According to SevenNet-l3i5 (machine-learned potential), PtCdPb(100) (space group P4/nmm, #129) (slab thickness = 9.5 Å) has a surface energy of 0.45 J/m^2.
According to LDA+SOC, Mg3Au (space group P6_3/mmc, #194) (remark: doubtful: it includes the strain energy of another functional's geometry) has a formation energy per atom of -0.43 eV/atom.
According to PET-OMAD-S (machine-learned potential), ZrTi2C (space group P6_3/mmc, #194) has a modulus of rigidity (Hill average) of 49.82 GPa, a Hill-averaged Young's modulus of 130.6 GPa, a C11 of 232.5 GPa, a C12 of 92.50 GPa, a C13 of 59.42 GPa and a C33 of 170.8 GPa.
According to PBE, N on the S site in Cd2SSe (space group R3m, #160) (1 of 7 replaced) (remark: doubtful: it includes the strain energy of another functional's geometry) has a substitution energy E_sub of 3.86 eV.
According to r2SCAN, In4AlGa3O12 (space group R3, #146) (remark: doubtful: it includes the strain energy of another functional's geometry) has a formation energy per atom of -2.07 eV/atom.
At the PBEsol+D3(BJ) level, CuAu-ordered AlGaN2 (remark: doubtful: it includes the strain energy of another functional's geometry) shows a mixing enthalpy with respect to F-43m AlN and F-43m GaN of 1.835 meV/atom.
At the r2SCAN level, Ga4AlP4As (space group Cm) shows a volume per atom of 20.8 Å3/atom.
According to LDA, a neutral P vacancy (site 2 of 4) in GaAlP2 (space group P1) (32-atom cell, from the pure elements) (remark: doubtful: it includes the strain energy of another functional's geometry) has a defect formation energy of 3.90 eV.
According to HSE06@PBE, Rb2BrI(110) (space group P4/mmm, #123) (slab thickness = 10.6 Å) has a calculated minimum vertical band gap of 5.018 eV.
According to LDA, P substituting for O in rutile SnO2 (space group P42/mnm) (under +2% of biaxial strain in the (001) plane, 1 in 16) (remark: doubtful: it includes the strain energy of another functional's geometry) has a substitution energy E_sub of 6.03 eV.
At the r2SCAN level, Hf2Zr2S5Se3 (space group Cm, #8) (remark: doubtful: it includes the strain energy of another functional's geometry) shows a formation energy per atom of -1.71 eV/atom.
According to PBEsol, CdBiO2Br (space group P2_1/m, #11) has a cell parameter a of 6.364 angstrom, a unit cell dimension b of 4.183 angstrom, a lattice parameter c of 7.581 angstrom, a D_calc of 7.229 g/cc, an average distance from each atom to its closest neighbor of 2.278 angstrom and a conventional unit-cell parameter β of 99.51 degrees.
At the LDA level, GeSb2Se4 (space group R3m, #160) (remark: doubtful) shows a calculated minimum vertical band gap of 0.394 eV.
At the PBE level, C on the N site (site 1 of 2) in beta-germanium(IV) nitride (space group P6_3/m, #176) (1 of 16 replaced) shows a substitution energy E_sub of 2.37 eV.
According to PET-OMat-S (machine-learned potential), Mg2SnZn3S3Se3 (space group P31m, #157) has a maximum zone-centre vibrational frequency of the computational cell of 311.9 cm^-1.
According to HSE06@PBE, a (010) film of HfSnO4 (about 7 Å thick ({100} on the underlying tetragonal axes)) has an EA of 5.04 eV.